Simulation summary

formula  symmetry  system  theory  remark  result
Cs2TeCl4I2  I4/mmm  (101) face, 12.5 Å slab  r2SCAN+D3(BJ)-ATM  -  surface energy 0.12 J/m²
NiSeS  P2_13  -  HISS  -  computed band gap 0.00 eV
Rb2NaCrF6  Fm-3m  (110) surface, 11.9 Å film  LDA  -  largest spin moment on one atom 2.955 μB
ScTe4  P4/mcc  -  PET-MAD-S 1.6 (machine-learned potential)  -  formation energy -0.65 eV per atom
VMoAs4  Cm  P replacing As (P_As) (next to 3 As, 2 Mo and 1 V), 1 of 24 replaced  r²SCAN  -  density of states within about 0.4 eV of the Fermi level 0.423 states/eV per atom
Mg5CdLa8Ge2  I4/mmm  -  PET-OMAD-S (machine-learned potential)  -  bulk modulus 40 GPa
Rb2MgCdF6  Fm-3m  Cu substituting for Cd, 1 in 4  DD-PBE0  -  computed widest gap near the Fermi level 9.802 eV; computed gap between filled and empty levels 9.802 eV; net spin moment of the cell 1 μB; largest spin moment on one atom 0.908 μB
BiGaTeO6  P312  -  HSE  -  volume 12.8 Å³ per atom
Ti2CuH2  I4/mmm  -  OFR2  doubtful: it includes the strain energy of another functional's geometry  formation energy -0.33 eV per atom
MgPt2Si2  C2/m  -  r²SCAN  -  density of states within about 0.4 eV of the Fermi level 0.263 states/eV per atom
3R-silver indium oxide  -  Bi replacing Ag (Bi_Ag), 1 of 7 replaced  HSE  doubtful: differences from other cells or methods may come from unequal k-meshes, smearings or other settings  largest spin moment on one atom 0.645 μB
InCrO2  R-3m  (11-20) face, 6.0 Å slab  HSE  -  computed band gap 0.39 eV
MgSc3Ir2  P4/mmm  Cd substituting for Mg, 1 in 4  r²SCAN  doubtful  lattice constant c 11.61 Å
Zn2Si3O8  C2/m  neutral Si-on-Zn antisite (Si_Zn), periodic cell with 26 atoms  GGA-PBEsol  -  mean outward shift of the defect site's first shell of neighbours -0.087 Å; largest shift of a host atom 0.734 Å
ThTlAuS3  Cmcm  -  HSE  -  computed band gap 2.30 eV
YNb2Pd9  I4/mmm  neutral Pd-site vacancy (V_Pd) (site 3 of 4), supercell size: 24 atoms, reference: pure elements  r2SCAN+D3(BJ)-ATM  -  formation energy 1.97 eV